amorphous Al2O3 with 7.2 OH per 100 Å² of surface, reaction O-[C4H12NSi]* + MoCl5 → O-MoCl4* + [C4H12NSi]Cl at a full inhibitor layer of bis(dimethylamino)dimethylsilane (bound by SiMe2(NMe2)2 + H* → SiC4H12N* + C2H7N; 1.8 per nm²), less one molecule per cell,, surface cell area 1.11 nm² by HSE06-D3(BJ)//r²SCAN+rVV10 (remark: not checked against measurements; an unconfirmed saddle; one patch of a glass that a learned potential made; other bonds change too; the slab has a lower form) → transition-state level, with the zero of energy at the separated reactants -1.00 eV, barrier height measured from the adsorbed state 0.80 eV
wurtzite Al0.75Sc0.25N with La on 8.33% of the cation sites, (0001) film at -1% biaxial strain, one quasi-random Al32Sc12La4N48 cell by r²SCAN+rVV10 (remark: not checked against measurements) → longitudinal bulk acoustic wave velocity along the c axis, open circuit 8.57 km/s
Al-doped tetragonal (P42/nmc) HfO2 with Al on 12.5% of cation sites and compensating vacancies on 3.12% of O sites, fully relaxed, single Hf28Al4O62 SQS by r²SCAN+rVV10 (remark: not checked against measurements; the tetragonal cell is distorted, and is tetragonal only on average) → smallest of the three pseudocubic lattice parameters 5.022 Å, intermediate pseudocubic lattice parameter 5.052 Å, long-axis lattice parameter of the pseudocubic cell 5.174 Å
4H-SiC, boron in an interstitial position (B_i), polytype 4H, total charge Q = +3, local symmetry C_3v by RPBE at r²SCAN's lattice → interatomic distance d_B–C from the defect B, averaged over 4 adjacent C atoms 1.747 Å
InGaZnO4 (P2/m, no. 10), tungsten on the indium site neighboring a missing indium atom (W_In–v_In), Ga and Zn ordered in rows, charge +2, spin 1, on the In site with 6 O at a mean 2.19 Å and the In site with 6 O at a mean 2.19 Å, about C2 symmetry, nucleus: In with 6 O at 2.13 to 2.21 Å, 2.19 Å from the atom with the most spin by PBEsol on HSE06 geometries → e²Qq/h of ¹¹⁵In 162 MHz, site spin magnetisation (Voronoi-cell integration) -0.008 electrons
α-cristobalite SiO2(101) with 4.9 single silanols per nm², reaction O-H* + Y(MeCp)3 → O-Y(MeCp)2* + MeCpH (first ligand exchange), 1.63 nm² cell by r²SCAN+rVV10 (remark: not checked against measurements) → precursor-state adsorption energy before reaction (negative = bound) -1.41 eV, ΔE_rxn from the separated reactants to the separated products -0.80 eV, reaction energy for the lowest-energy site found, between separated reactants and separated products -1.14 eV, energy of the adsorbed products relative to the separated reactants, before desorption -1.58 eV, ΔE_des of the gaseous product 0.78 eV
gas-phase dissociative ionization e⁻ + NiCl2(NCMe) → NiCl2 + MeCN⁺ + 2 e⁻, NCMe: acetonitrile by ωB97M-V//ωB97X-D3(BJ) (remark: not checked against measurements) → thermodynamic threshold energy at 0 K 12.77 eV
HfO2:(Lu,Ta) in the polar Pca2₁ phase, on 3.12% and 3.12% of cation sites respectively, zero external stress, one special quasi-random Hf30LuTaO64 cell, domain-wall-free switching with interchange of the spacer and polar layers by r²SCAN+rVV10 (remark: not checked against measurements; another path to the same state is lower) → switching barrier E_b 87.3 meV per formula unit
N(O) substitutional point defect at the 180° domain wall with (110) wall plane in FE orthorhombic Pca2_1 Hf0.5Zr0.5O2, with the tetragonal pattern reversed and the polar layers in register, cations ordered in planes that alternate along c, charge -1, defect at (0.25, 0.25, 0.25) of the non-polar parent's cell, 4-fold O site, one defect per 74 Å² of wall, wall moving with oxygen crossing the cation plane by HSE06 on r²SCAN+rVV10 geometries (remark: not checked against measurements; depends on the cell's width; uncorrected for its images' field, which can attract the wall) → barrier to the wall stepping through the defect in the more favourable direction 0.147 eV, E_b (wall step through the defect, harder direction) 0.354 eV, overall energy barrier for the domain wall to pass the defect, easier direction 0.443 eV, overall energy barrier for the domain wall to pass the defect, harder direction 0.468 eV
(0001) surface of β-Si3N4 bearing 6.0 NH2 and 6.0 NH per square nanometer, band of the bend of NH bonded to two Si (mixed with the wag of NH2 bonded to Si; the lower in wavenumber of 2 such; 9 modes per cell), 1.5 nm² surface cell by r²SCAN+rVV10 (remark: such values missed their lab check in r2SCAN+rVV10) → min. harmonic freq. in the band 771 1/cm, harmonic wavenumber of the highest mode in the band 790 1/cm
amorphous 1:3:6 indium-gallium-zinc oxide, O atom (bonded to 1 Ga and 2 Zn; 2.81 Å from the defect) at an O vacancy holding one H (charge +1; as H on metal; the missing O was bonded to 2 Ga and 2 Zn; nearest metals Ga at 1.9 Å, Zn at 2.1 Å, Zn at 2.5 Å, Ga at 3.0 Å and Zn at 3.1 Å) by HSE06 on r²SCAN geometries (remark: such values missed their lab check; a learned potential made the glass) → C_Q(¹⁷O) 5.16 MHz
amorphous 4:1:1 indium-gallium-zinc oxide, In atom (bonded to 5 O at 2.00 to 2.63 Å), defect-free, melt-quenched sample 2 by r²SCAN with semicore states (remark: such values missed their lab check, which had only other elements; a learned potential made the glass) → C_Q (e²qQ/h) of ¹¹⁵In 180 MHz